DFT results

Within r²SCAN, tetragonal Mo2 N5 Y1 (space group P4/mmm, tetragonal) is found to have a total magnetic moment per atom of 0.0 Bohr magnetons per atom. Within r²SCAN, monoclinic calcium monoaluminate (space group P2_1/m, monoclinic) is found to have a total magnetic moment per atom of 0.0 Bohr magnetons per atom. Within r2SCAN+U, MnFe3F10 (space group P1) is found to have a total magnetic moment per atom of 0.0 Bohr magnetons per atom. Within r²SCAN, rhombohedral In1 Mg3 N3 (space group R-3m, rhombohedral) is found to have a total magnetic moment per atom of 0.0 Bohr magnetons per atom. tetragonal C1 N4 Ti5 (space group I4/m, tetragonal) was studied in r²SCAN, where its total magnetic moment per atom equals 0.0 Bohr magnetons per atom. Within r2SCAN+U, TiTa2O6 (space group C2/m) is found to have a total magnetic moment per atom of 0.0 Bohr magnetons per atom. tetragonal Cu1 Ga1 Ti6 (space group P4/mmm, tetragonal) was studied in r²SCAN, where its total magnetic moment per atom equals 0.0 Bohr magnetons per atom. Within r²SCAN, monoclinic B6 In5 (space group C2/m, monoclinic) is found to have a total magnetic moment per atom of 0.0 Bohr magnetons per atom. W4B (space group Pmmn) was studied in r²SCAN, where its total magnetic moment per atom equals 0.0 Bohr magnetons per atom. Within r²SCAN, tetragonal Ag3 O16 Tc4 (space group P-4, tetragonal) (remark: the magnetic order is undecided) is found to have a total magnetic moment per atom of 0.0 Bohr magnetons per atom. Within r²SCAN, cubic Ir1 Re1 Ti2 (space group Fm-3m, cubic) is found to have a total magnetic moment per atom of 0.0 Bohr magnetons per atom. cubic Ac1 Cu1 O3 (space group Pm-3m, cubic) was studied in r2SCAN+U, where its total magnetic moment per atom equals 0.0 Bohr magnetons per atom.